{"compound": "AlLa3O6", "space_group": "No. 36", "method": "r²SCAN", "average volume per atom [A^3/atom]": 16}
{"compound": "Sr7W4O19", "space_group": "C2/m", "method": "r²SCAN", "density ρ [g cm⁻³]": 6.91, "formation energy with respect to competing phases [meV atom⁻¹]": 4, "cohesion energy [eV per atom]": 6.23}
{"compound": "Ca2Rh2Al", "space_group": "Immm", "method": "r²SCAN, from the Fermi surface", "mean intraband plasma frequency [eV]": 4.71}
{"compound": "wurtsalt N2ZnZr", "method": "r²SCAN+U, scaled to measurement", "Mn²⁺ luminescence energy from r2SCAN+U [eV]": 1.88}
{"compound": "Sc6Mg2C", "space_group": "Fm-3m", "system": "(111) surface", "method": "r²SCAN+rVV10", "surface energy per unit area [J m-2]": 1.3}
{"compound": "N5ScTi4", "space_group": "No. 87", "method": "r²SCAN", "compression modulus [GPa]": 278}
{"compound": "F6Mn2Pb", "space_group": "No. 162", "method": "r²SCAN+U", "average volume per atom [A^3/atom]": 16}
{"compound": "thallium bismuth telluride (TlBiTe2)", "space_group": "No. 166", "method": "HSE06", "calculated E_g [eV]": 0.8}
{"compound": "C5Sc4", "space_group": "No. 10", "method": "r²SCAN+rVV10", "density ρ [g cm⁻³]": 3.48, "cohesion energy [eV per atom]": 6.72, "N(E_F) [per eV per atom]": 0.224}
{"compound": "I6K2Zr", "space_group": "No. 148", "method": "r²SCAN+rVV10", "calculated E_g [eV]": 2.1}
{"compound": "orthorhombic perovskite calcium zirconate", "system": "(140) facet", "method": "r²SCAN+rVV10", "surface energy per unit area [J m-2]": 1.6}
{"compound": "Zr6FeAl2", "space_group": "P-62m", "system": "(10-10) surface", "method": "r²SCAN", "work function [eV]": 3.9}
{"compound": "Ni3Se8", "space_group": "No. 148", "method": "OFR2", "average volume per atom [A^3/atom]": 18}
{"compound": "Ni13Zn3", "space_group": "No. 38", "method": "r²SCAN", "average volume per atom [A^3/atom]": 11}
{"compound": "K2Se3Sn", "space_group": "No. 64", "method": "r²SCAN+rVV10", "compression modulus [GPa]": 23}
{"compound": "Br6HfMn", "space_group": "No. 146", "method": "r²SCAN+rVV10", "maximum magnetic moment on an individual atom [Bohr magnetons]": 4.48, "magnetic polarization J [T]": 0.00, "energetic preference for ferromagnetism over the lowest-lying alternative ordering [meV per magnetic atom]": -1}
{"compound": "ordered In0.75Ga1.25O3", "space_group": "No. 230", "system": "(100) facet", "method": "r²SCAN", "surface energy per unit area [J m-2]": 1.4}
{"compound": "AlCu", "space_group": "No. 221", "system": "without spin polarization", "method": "r²SCAN", "formation energy [eV per atom]": -0.2, "experimental value": "AlCu (η2, C2/m): formation enthalpy = -39.9 kJ/mol"}
{"compound": "V5Ge3B", "space_group": "P63/mcm", "method": "r²SCAN", "modulus of rigidity [GPa]": 128, "modulus of elasticity [GPa]": 292}
{"compound": "Fe14GaTi", "space_group": "No. 65", "method": "r²SCAN", "average volume per atom [A^3/atom]": 12}
{"compound": "chalcopyrite cadmium tin phosphide", "space_group": "No. 122", "method": "r²SCAN+rVV10", "calculated minimum direct band gap [eV]": 0.81, "experimental value": "band gap = 1.17 eV (chalcopyrite, direct, lowest interband transition A)"}
{"compound": "Ta3AsTe3", "space_group": "P63/m", "system": "(12-31) surface", "method": "r²SCAN", "surface energy per unit area [J m-2]": 0.7}
{"compound": "BaO16Ta6", "space_group": "No. 8", "method": "r²SCAN", "density ρ [g cm⁻³]": 8.12, "cohesion energy [eV per atom]": 7.30}
{"compound": "VCuAl2", "space_group": "P4/mmm", "system": "(110) surface", "method": "r²SCAN", "work function [eV]": 3.9}
{"compound": "Fe7Mn6", "space_group": "No. 12", "method": "r²SCAN", "maximum magnetic moment on an individual atom [Bohr magnetons]": 3.37, "magnetic polarization J [T]": 0.00, "modulus of the electron spin polarization P(E_F) [%]": 0.00}
{"compound": "C3SiV6", "space_group": "No. 11", "method": "r²SCAN", "net spin moment [μB per atom]": 0.0}
{"compound": "Hg5In2S8", "space_group": "No. 5", "method": "r²SCAN", "average volume per atom [A^3/atom]": 26}
{"compound": "Pd6SbSn", "space_group": "No. 123", "system": "interstitial H", "method": "r²SCAN", "H binding energy (one added atom) [eV]": -0.10, "relaxation volume of one H interstitial [Å³]": 1.6, "difference in total cell magnetic moment (with minus without one interstitial H atom) [Bohr magnetons]": 0.00}
{"compound": "Hf3Al", "space_group": "Cmcm", "method": "r²SCAN", "density ρ [g cm⁻³]": 11.22, "formation energy with respect to competing phases [meV atom⁻¹]": 39, "cohesion energy [eV per atom]": 5.89, "N(E_F) [per eV per atom]": 0.99}
{"compound": "Hg3Mg8Se12Sn", "space_group": "No. 1", "system": "start: r²SCAN", "method": "GW (G0W0 from r²SCAN)", "calculated E_g [eV]": 1.7}
{"compound": "Sn3Te4", "space_group": "No. 166", "method": "r²SCAN+rVV10", "compression modulus [GPa]": 33}
{"compound": "Sr2ZnSi2O7", "space_group": "P-421m", "system": "(001) surface", "method": "r²SCAN", "surface energy per unit area [J m-2]": 1.2}